First-principles data

ThNI (No. 129), sheet, 2 layers
functional: SevenNet-0+D3(BJ) (machine-learned potential)
cleavage energy: 0.33 J/m^2